1. Cl8 Hg2 K1 Sc1 (P-1): r²SCAN+rVV10 electric field gradient (EFG) V$_{zz}$ at mercury nuclei -44.5 ×10²¹ V/m², mercury electric field gradient (EFG) asymmetry parameter 0.35
2. Ge6 Pt4 Sc5 (Immm): DFT (r2SCAN) electric field gradient (EFG) V$_{zz}$ at platinum nuclei 15.8 ×10²¹ V/m², platinum electric field gradient (EFG) asymmetry parameter 0.46
3. MgPt2Zn (Cmmm): DFT (r2SCAN) electric field gradient (EFG) V$_{zz}$ at platinum nuclei 21.0 ×10²¹ V/m², platinum electric field gradient (EFG) asymmetry parameter 0.09
4. pyrite-type gold diantimonide: DFT (r2SCAN) electric field gradient (EFG) V$_{zz}$ at gold nuclei -1.28 ×10²¹ V/m², gold electric field gradient (EFG) asymmetry parameter 0.00, Au NQCC (absolute value) 16.9 MHz, highest Au NQR frequency 8.46 MHz
5. Ga6 Mg2 Pt1 (C2/m): DFT (r2SCAN) electric field gradient (EFG) V$_{zz}$ at platinum nuclei -8.35 ×10²¹ V/m², platinum electric field gradient (EFG) asymmetry parameter 0.04
6. La2 Pt1 Te1 (R3m): r²SCAN+rVV10 electric field gradient (EFG) V$_{zz}$ at platinum nuclei 5.93 ×10²¹ V/m², platinum electric field gradient (EFG) asymmetry parameter 0.00
7. Ga1 Pt4 Sn1 (P4/mmm): DFT (r2SCAN) electric field gradient (EFG) V$_{zz}$ at platinum nuclei 19.4 ×10²¹ V/m², platinum electric field gradient (EFG) asymmetry parameter 0.26
8. Au2 Co1 La6 Pt1 (P2$_{1}$/c): DFT (r2SCAN) electric field gradient (EFG) V$_{zz}$ at gold nuclei -12.3 ×10²¹ V/m², gold electric field gradient (EFG) asymmetry parameter 0.94, Au NQCC (absolute value) 162 MHz, highest Au NQR frequency 92.4 MHz
9. Au1 Fr3 I6 (Immm): r²SCAN+rVV10 electric field gradient (EFG) V$_{zz}$ at gold nuclei 14.4 ×10²¹ V/m², gold electric field gradient (EFG) asymmetry parameter 0.01, Au NQCC (absolute value) 191 MHz, highest Au NQR frequency 95.6 MHz
10. Fe1 Ni2 Pt1 (P4/mmm): DFT (r2SCAN) electric field gradient (EFG) V$_{zz}$ at platinum nuclei 0.16 ×10²¹ V/m², platinum electric field gradient (EFG) asymmetry parameter 0.00
11. Mg4 Pt1 Zn3 (P4/mmm): DFT (r2SCAN) electric field gradient (EFG) V$_{zz}$ at platinum nuclei 1.40 ×10²¹ V/m², platinum electric field gradient (EFG) asymmetry parameter 0.00
12. Au1 Bi3 O6 (Cmc2$_{1}$): DFT (r2SCAN) electric field gradient (EFG) V$_{zz}$ at gold nuclei 19.2 ×10²¹ V/m², gold electric field gradient (EFG) asymmetry parameter 0.28, Au NQCC (absolute value) 254 MHz, highest Au NQR frequency 129 MHz
13. Au1 Cs1 O8 Se2 (C2/m): DFT (r2SCAN) electric field gradient (EFG) V$_{zz}$ at gold nuclei -5.02 ×10²¹ V/m², gold electric field gradient (EFG) asymmetry parameter 0.03
14. Pt1 Sr2 Zn1 (Amm2): DFT (r2SCAN) electric field gradient (EFG) V$_{zz}$ at platinum nuclei 14.9 ×10²¹ V/m², platinum electric field gradient (EFG) asymmetry parameter 0.64
15. Hg1 O5 Ru1 Sr1 (P6$_{3}$/m): DFT (r2SCAN) electric field gradient (EFG) V$_{zz}$ at mercury nuclei -58.4 ×10²¹ V/m², mercury electric field gradient (EFG) asymmetry parameter 0.23, Hg NQCC (absolute value) 546 MHz, highest Hg NQR frequency 276 MHz
16. In1 La4 Si1 (P2$_{1}$/m): DFT (r2SCAN) electric field gradient (EFG) V$_{zz}$ at indium nuclei 1.57 ×10²¹ V/m², indium electric field gradient (EFG) asymmetry parameter 0.37, In NQCC (absolute value) 29.3 MHz, highest In NQR frequency 4.84 MHz, silicon electric field gradient (EFG) asymmetry parameter 0.46
17. Nb6WIr (Amm2): DFT (r2SCAN) electric field gradient (EFG) V$_{zz}$ at iridium nuclei 4.01 ×10²¹ V/m², iridium electric field gradient (EFG) asymmetry parameter 0.68, Ir NQCC (absolute value) 79.1 MHz, highest Ir NQR frequency 42.4 MHz
18. Ag2 Au1 F1 (P4/mmm): DFT (r2SCAN) electric field gradient (EFG) V$_{zz}$ at gold nuclei 6.68 ×10²¹ V/m², gold electric field gradient (EFG) asymmetry parameter 0.00, Au NQCC (absolute value) 88.4 MHz, highest Au NQR frequency 44.2 MHz
19. HfIr4Sn6 (I-42m): DFT (r2SCAN) electric field gradient (EFG) V$_{zz}$ at hafnium nuclei 14.3 ×10²¹ V/m², Hf NQCC (absolute value) 1165 MHz, highest Hf NQR frequency 250 MHz, electric field gradient (EFG) V$_{zz}$ at iridium nuclei -5.46 ×10²¹ V/m², iridium electric field gradient (EFG) asymmetry parameter 0.19
20. Ag2 Ge1 Hg1 S2 Se2 (Fmm2): r²SCAN+rVV10 electric field gradient (EFG) V$_{zz}$ at germanium nuclei 1.19 ×10²¹ V/m², Ge NQCC (absolute value) 5.62 MHz, highest Ge NQR frequency 0.926 MHz
21. MnAuAl2 (P4/mmm): DFT (r2SCAN) electric field gradient (EFG) V$_{zz}$ at gold nuclei 13.1 ×10²¹ V/m², gold electric field gradient (EFG) asymmetry parameter 0.00
22. Au2 Ca1 Ge1 (Cmcm): DFT (r2SCAN) electric field gradient (EFG) V$_{zz}$ at gold nuclei -14.9 ×10²¹ V/m², gold electric field gradient (EFG) asymmetry parameter 0.31
23. HfZrIr4Zn2 (P4/mmm): DFT (r2SCAN) electric field gradient (EFG) V$_{zz}$ at hafnium nuclei -0.25 ×10²¹ V/m², Hf NQCC (absolute value) 20.2 MHz, highest Hf NQR frequency 4.32 MHz
24. Pt1 Ru1 (P4/nmm): DFT (r2SCAN) electric field gradient (EFG) V$_{zz}$ at ruthenium nuclei -0.52 ×10²¹ V/m², Ru NQCC (absolute value) 5.81 MHz, highest Ru NQR frequency 1.74 MHz, electric field gradient (EFG) V$_{zz}$ at platinum nuclei 4.97 ×10²¹ V/m², platinum electric field gradient (EFG) asymmetry parameter 0.00